Calculated properties

crystal  space group  theory  result
intermetallic Ti5Ru4Au  No. 123  DFT (r2SCAN)  mean Bader charge on titanium atoms 1.44 e; mean Bader charge on ruthenium atoms -1.48 e; mean Bader charge on gold atoms -1.27 e
AgCu2SbTe4  No. 121  r2SCAN+rVV10  mean Bader charge on silver atoms 0.11 e; mean Bader charge on copper atoms 0.21 e; mean Bader charge on antimony atoms 0.50 e; mean Bader charge on tellurium atoms -0.26 e
AuZn3  Pm-3n  DFT (r2SCAN)  mean Bader charge on gold atoms -1.03 e; mean Bader charge on zinc atoms 0.34 e
Ti3CTe3  P21/m  DFT (r2SCAN)  mean Bader charge on titanium atoms 1.50 e; mean Bader charge on carbon atoms -2.14 e; mean Bader charge on tellurium atoms -0.79 e
barium samarium iron oxide (Ba2Sm2Fe4O11)  No. 65  r2SCAN+U  mean Bader charge on barium atoms 1.56 e; mean Bader charge on samarium atoms 2.22 e; mean Bader charge on iron atoms 1.84 e; mean Bader charge on oxygen atoms -1.36 e
intermetallic Sr2Pd5Au12  No. 166  DFT (r2SCAN)  mean Bader charge on strontium atoms 1.51 e; mean Bader charge on palladium atoms -0.04 e; mean Bader charge on gold atoms -0.23 e
intermetallic ScHfRh2  No. 123  DFT (r2SCAN)  mean Bader charge on scandium atoms 1.58 e; mean Bader charge on hafnium atoms 1.65 e; mean Bader charge on rhodium atoms -1.62 e
C11H15N3OS  P-1  r2SCAN+rVV10  mean Bader charge on carbon atoms 0.37 e; mean Bader charge on hydrogen atoms 0.06 e; mean Bader charge on oxygen atoms -1.24 e; mean Bader charge on nitrogen atoms -1.30 e; mean Bader charge on sulfur atoms 0.16 e
potassium protactinium tin oxide (K4Pa3SnO12)  No. 229  DFT (r2SCAN)  mean Bader charge on potassium atoms 0.85 e; mean Bader charge on protactinium atoms 2.96 e; mean Bader charge on tin atoms 2.54 e; mean Bader charge on oxygen atoms -1.24 e
barium platinum silicide (Ba8Pt3Si43)  No. 155  DFT (r2SCAN)  mean Bader charge on barium atoms 1.31 e; mean Bader charge on platinum atoms -1.83 e; mean Bader charge on silicon atoms -0.12 e
K4AtBr3  No. 65  r2SCAN+rVV10  mean Bader charge on potassium atoms 0.83 e; mean Bader charge on astatine atoms -0.78 e; mean Bader charge on bromine atoms -0.85 e
intermetallic YMgIn  No. 194  DFT (r2SCAN)  mean Bader charge on yttrium atoms 1.39 e; mean Bader charge on magnesium atoms 1.21 e; mean Bader charge on indium atoms -2.60 e
ZnCoTi(PO4)3  No. 161  r2SCAN+U  mean Bader charge on zinc atoms 1.48 e; mean Bader charge on cobalt atoms 1.89 e; mean Bader charge on titanium atoms 2.49 e; mean Bader charge on phosphorus atoms 3.90 e; mean Bader charge on oxygen atoms -1.46 e
zirconium vanadium boride (ZrVB4)  No. 55  DFT (r2SCAN)  mean Bader charge on zirconium atoms 1.81 e; mean Bader charge on vanadium atoms 1.09 e; mean Bader charge on boron atoms -0.72 e
TiVMn2  P4/mmm  DFT (r2SCAN)  mean Bader charge on titanium atoms 1.09 e; mean Bader charge on vanadium atoms 0.62 e; mean Bader charge on manganese atoms -0.85 e
Ni3Pt2  Pm  DFT (r2SCAN)  mean Bader charge on nickel atoms 0.27 e; mean Bader charge on platinum atoms -0.40 e